compound; symmetry; system; functional; result
GaAlNAs; P3m1, #156; -3% (0001) biaxial strain, out-of-plane dimension fixed; PBEsol; "mean distance to the nearest neighbour 2.054 Å; shortest distance from As to its first shell of neighbours 2.298 Å; longest distance from As to its first shell of neighbours 2.443 Å"
WMo; Imma; -; PET-MAD-S 1.6 (machine-learned potential); volume 15.9 Å³/atom